Computed values

DFT-r2SCAN run on F-43m phase of ZnTe with Cu-for-Zn substitution at 6.25% of the Zn positions (doping level 1.1×10²¹ cm⁻³), neutral dopants in a periodic supercell, lattice constants fixed at the undoped r2SCAN+rVV10 values, without SOC (remark: not checked against measurements) finished: mean energy of the Cu d level in the valence band (above the valence band edge) = -0.65 eV, bottom of the Cu d level in the valence band (above the valence band edge) = -0.87 eV, top of the Cu d level in the valence band (above the valence band edge) = -0.33 eV, filling of the Cu d level in the valence band = 100 %, share on Cu of the Cu d level in the valence band = 34 %